{"formula": "amorphous InGaZnO4 of low density (5.24 g/cm³)", "case": "In atom (bonded to 6 O; 3.61 Å from the defect) at interstitial H (charge -1; as a hydroxyl; nearest metals Ga at 2.3 Å, Zn at 2.6 Å, Ga at 2.7 Å, Ga at 3.0 Å and In at 3.6 Å)", "xc": "DFT-r2SCAN", "remark": "not checked against measurements; a learned potential made the glass; metals trap two of the electrons, and in HSE06 such forms are almost never as stable as charge +1; without the cell's charged background, about 0.2 eV higher per unit of positive charge; with the core hole its sign may differ", "initial-state In 1s binding-energy shift (relative to its element's mean in the defect-free film) [eV]": 0.49, "initial-state In 1s binding-energy shift (relative to the same atom without the defect) [eV]": 0.45}